{"compound": "gaseous LaCl3(NCMe)", "system": "name: (acetonitrile)trichlorolanthanum", "method": "G0W0@ωB97X-D3(BJ)//ωB97X-D3(BJ)", "remark": "not checked against measurements", "binding energy of occupied level 7 (counted from the highest, with levels of like energy grouped) [eV]": 19.3, "binding energy of occupied level 8 (counted from the highest, with levels of like energy grouped) [eV]": 22.5, "binding energy of occupied level 9 (counted from the highest, with levels of like energy grouped) [eV]": 23.1, "binding energy of occupied level 10 (counted from the highest, with levels of like energy grouped) [eV]": 26.6, "binding energy of occupied level 11 (counted from the highest, with levels of like energy grouped) [eV]": 26.6, "binding energy of occupied level 12 (counted from the highest, with levels of like energy grouped) [eV]": 26.6}
{"compound": "a-InGaO (In:Ga = 1:2)", "system": "Ga atom (bonded to 4 O; 2.59 Å from the defect) at interstitial H (charge -1; as H on metal; nearest metals Ga at 1.6 Å, Ga at 2.2 Å, Ga at 2.6 Å, In at 2.8 Å and Ga at 3.1 Å)", "method": "r2SCAN meta-GGA", "remark": "not checked against measurements; a learned potential made the glass; usually not the lowest form at this charge; without the cell's charged background, about 0.2 eV higher per unit of positive charge; with the core hole its sign may differ", "initial-state Ga 1s binding-energy shift (relative to its element's mean in the defect-free film) [eV]": 0.20, "initial-state Ga 1s binding-energy shift (relative to the same atom without the defect) [eV]": 0.04}
{"compound": "activated complex in the gas-phase protolytic reaction between SiH2Cl2 and PH3 that yields PH2SiHCl2 and H2", "system": "via the spin-singlet route", "method": "ωB97X-D3(BJ)", "magnitude of the imaginary frequency [cm-1]": 1608, "H-P distance (additional bond between the two reactants) [Å]": 2.17, "H-P Mayer bond order (additional bond between the two reactants)": 0.15, "total Hirshfeld charge on the first reactant's atoms [e]": -0.23}
{"compound": "4H-silicon carbide", "space_group": "P6_3mc", "system": "Cr at an interstitial site, 4H, defect charge +1, N_unpaired = 1", "method": "r2SCAN meta-GGA", "distance from Cr to Si (the 3 nearest Si) [Å]": 2.13, "stretching force constant between Cr and Si (the 3 nearest Si) [eV/Å²]": 14.4, "distance from Cr to C (the 3 nearest C) [Å]": 2.14, "stretching force constant between Cr and C (the 3 nearest C) [eV/Å²]": 9.0, "distance from Cr to C (the 4th to 6th nearest C) [Å]": 2.27, "stretching force constant between Cr and C (the 4th to 6th nearest C) [eV/Å²]": 4.1}